Simulation summary

PBEsol predicts that MgNd2Cu2 (P4/mbm, #127) (ε_biax = -2.4% in the (001) plane, all other strains zero) has a theoretical band gap of 0.00 eV. PBEsol predicts that Pd5TlAs (P4/mmm, #123) (-2% uniaxial deformation along [100]) has a volume of 16.1 Å³/atom. PBE gives Mg2TiSnO6 (R3, #146) a hole mass (harmonic mean over directions) of 1.601 m_e. LAK predicts that Ba2SbVO6 (P4/mmm, #123) (ferromagnetic) (remark: doubtful: the average over energy may be far from the value at the Fermi level itself, and can even change the other way) has a density of states within about 0.4 eV of the Fermi level of 0.239 states/eV per atom.